Calculated properties

crystal	space group	case	functional	minimum optical phonon frequency ω_min at the Γ point (imaginary modes negative) [cm⁻¹]
Pb₄Cd₂S₃Se₃	C2/m	uniaxial ε_[010] = +2.25%, ε_⊥ = 0	DFT-PBEsol	-33.14